First-principles data

Compound	Space group	Theory	Remark	ΔH_f [eV atom⁻¹]
Co2Ag2Si3Ge	Pm	DFT-PBE	doubtful: it includes the strain energy of another functional's geometry	-0.1
Ga₃InSb₄	R3m, #160	PET-MAD-S 1.6 (machine-learned potential)	-	-0.2
ReMnS₄	P1̄, #2	PET-OMat-S+D3(BJ) (machine-learned potential)	-	-0.6
Bi4Sb2Te9	C2/m	PET-OMAD-S+D3(BJ) (machine-learned potential)	-	-0.2